compound, case, theory, remark, lower limit of log10 of the uptake rate on Cu(111) over that on HfO2 (250 °C), upper limit of log10 of the uptake rate on Cu(111) over that on HfO2 (250 °C)
clean Cu(111) vs. amorphous HfO2 with 6.7 OH/nm², "initial uptake of MoO2Cl2 after the inhibitor (dimethylamino)trimethylsilane (100 Pa; a layer with a one-molecule gap in each cell wherever it stays), precursor at 10 Pa", transition-state theory on optB88-vdW//r²SCAN+rVV10 (no better than guessing on published processes), "r2SCAN+rVV10 missed its lab check on sticking probabilities; first steps on ideal surfaces, not a film's selectivity; one patch of a glass that a learned potential made; the limits are for a further step that takes 1 s or no time; this approach missed its lab check on selectivity", -5.7, 0.0